Computed values

[DFT-r2SCAN] In4AlP3As2 (space group R3m): directionally averaged hole effective mass (harmonic mean) = 0.170 m₀
[BLYP] ordered Hf₀.₅Zr₀.₂₅Ti₀.₂₅O₂ (space group I4̄): directionally averaged hole effective mass (harmonic mean) = 1.703 m₀
[DFT (LDA)] MoSSe (space group P6₃mc), two-dimensional structure, 2-layer-thick film: directionally averaged hole effective mass (harmonic mean) = 1.044 m₀
[r2SCAN+rVV10] GeBi₂Te₄ (space group R3̄m): directionally averaged hole effective mass (harmonic mean) = 0.152 m₀
[DFT (LDA)] r-BN: directionally averaged hole effective mass (harmonic mean) = 0.883 m₀
[DFT-r2SCAN] CsRbLiInCl6 (space group R3m): directionally averaged hole effective mass (harmonic mean) = 1.645 m₀, energy of mixing ΔE_mix (reference states: Cs₂LiInCl₆ and Rb₂LiInCl₆, both in space group R3̄m) = 1.497 meV atom⁻¹
[PBE+D3(BJ)] ordered GaSe₀.₅S₀.₅ (space group R3m): directionally averaged hole effective mass (harmonic mean) = 0.308 m₀
[PBE+D3(BJ)] WSTe (space group R3m), two-dimensional structure, layer count 1: directionally averaged hole effective mass (harmonic mean) = 8.213 m₀
[PBE+D3(BJ)] ordered Hf₀.₅Ti₀.₂₅Zr₀.₂₅S₂ (space group P2/m): directionally averaged hole effective mass (harmonic mean) = 0.555 m₀, energy of mixing ΔE_mix (reference states: Hf₃ZrS₈ and Ti₃ZrS₈, both in space group P2/m) = 10.48 meV atom⁻¹
[DFT-PBE] ordered Sc₀.₈In₀.₂N (space group I4/mmm) (remark: doubtful: the gap is so narrow that the bands may be inverted): directionally averaged hole effective mass (harmonic mean) = 0.380 m₀
[DFT-PBE] Cs2BrCl (space group Fm-3m) (remark: doubtful): directionally averaged hole effective mass (harmonic mean) = 1.588 m₀
[PBE+D3(BJ)] brucite MgH2O2 (space group P-3m1) (remark: doubtful): directionally averaged hole effective mass (harmonic mean) = 1.297 m₀
[DFT-PBE] WTeMo₂O₁₂ (space group Cm) (remark: doubtful): directionally averaged hole effective mass (harmonic mean) = 1.632 m₀
[PBEsol+U] Hf2TiSnO8 (space group P2) (remark: doubtful): directionally averaged hole effective mass (harmonic mean) = 3.617 m₀
[PBE+D3(BJ)] ScSbTe₃ (space group P2/m), two-dimensional structure, 2-layer-thick film (remark: doubtful): directionally averaged hole effective mass (harmonic mean) = 0.408 m₀
[DFT-r2SCAN] MoWO6 (space group P4mm) (remark: doubtful): directionally averaged hole effective mass (harmonic mean) = 1.606 m₀